Computed values

clean Cu(111) surface, reaction SiMe3(OMe) → SiMe3* + OMe* (SiMe3(OMe) = methoxytrimethylsilane), 0.88 nm² cell, gas at 10 Pa
functional: transition-state theory on r2SCAN+rVV10
remark: this method missed its lab check on sticking probabilities; with estimated vibrations
log10 of the first-order pre-exponential factor for reaction of the adsorbed species in s⁻¹ at 250 °C: 11.6
log10(k/s⁻¹) from the adsorbed state at 250 °C: -1.5

amorphous Al2O3 with 7.2 OH per nm², reaction O-H* + MoO2Cl2 → O-MoO2Cl* + HCl at a full inhibitor layer of ethanol (bound by EtOH + OH* → C2H5O* + H2O; 5.4 per nm²), 1.11 nm² cell, gas at 10 Pa
functional: transition-state theory on r2SCAN+rVV10
remark: not checked against measurements; one patch of a glass that a learned potential made; the slab has a lower form; with estimated vibrations
log10 of the first-order pre-exponential factor for reaction of the adsorbed species in s⁻¹ at 400 °C: 13.2
log10(k/s⁻¹) from the adsorbed state at 400 °C: 9.3